Calculated properties

With HSE06, we obtain for NaMoAs in P21/m a calculated band gap Eg of 0.00 eV.
With r2SCAN+D4, we obtain for Hf2Te11 in C2/m a V/N of 33.7 A^3/atom.
With r2SCAN, we obtain for Mg2IrGa in P63/mmc a formation energy from the elements of -0.51 eV/atom.
Calculations on the (112) surface of TiTa2WP4 in Pmm2 with r2SCAN yield an E_surf of 2.12 J/m2.
With r2SCAN+rVV10, we obtain for La16RuBi11Te4 in I4/mmm (remark: the magnetic order is undecided) a net spin moment of 0.03 μ_B/atom.
With r2SCANh, we obtain for Ag2CdGeS4 in Pmn21 a net spin moment of 0.00 μ_B/atom.
With r2SCAN, we obtain for Zr16Ge16Sb5As2Te9 in P2 an incompressibility of 97 GPa.
Calculations on Mo5O12 in R-3c with r2SCAN+U yield a volumetric mass density of 3.47 g/cm^3 and a decomposition energy (negative if stable) of 4 meV per atom.
With derived from HSE06, and from the study of self-trapping (r2SCAN, with the carrier's self-interaction removed), with any spin-orbit correction, we obtain for Cs2TiGeO5 in R3 a calculated bandgap with any SOC correction, minus the depth of the electron polaron level of 3.21 eV.
With r2SCAN, we obtain for Cu5HgV2O12 in Pnn2 (remark: the magnetic order is undecided) a net spin moment of 0.00 μ_B/atom.
With r2SCAN, we obtain for Zr2Au2C in P-3m1 a V/N of 17.6 A^3/atom.
Calculations on the (0001) surface of Ca4Cd5O8(OH)F in P-3m1 with HSE06, as a correction to r2SCAN+rVV10 yield a HSE06 ionisation potential (IP) of 7.45 eV and an E_vac − E_CBM (HSE06, most stable face) of 5.23 eV.